| crystal | symmetry | system | method | result |
|---|---|---|---|---|
| Ba₂Hf₃O₈ | C2/m | Nb incorporated on the Hf sublattice (Nb_Hf), site 4h at 0 0.26 0.5 | r2SCAN with HSE06 band edges | (1+/0) charge transition level above the VBM 4.04 eV; (1+/0) charge transition level below the CBM 1.66 eV; (0/1−) charge transition level above the VBM 4.78 eV; (0/1−) charge transition level below the CBM 0.92 eV; (1−/2−) charge transition level above the VBM 5.38 eV; (1−/2−) charge transition level below the CBM 0.33 eV |
| K₂AmTeO₆ | Fm3̄m | - | DFT-r2SCAN | average Bader charge of K 0.84 e; average Bader charge of Am 2.43 e; average Bader charge of Te 3.44 e; average Bader charge of O -1.26 e |
| CaAu₂Zn₂In | P3̄m1 | Mössbauer signal from 197Au nuclei | DFT-r2SCAN | ΔE_Q(Au) 2.01 mm/s; electric field gradient V_zz at Au 19.0 ×10²¹ V/m²; gold electric field gradient (EFG) asymmetry parameter 0.00 |
| La₆PN₄ | Cmcm | - | DFT-r2SCAN | net spin moment 0.00 Bohr magnetons per atom |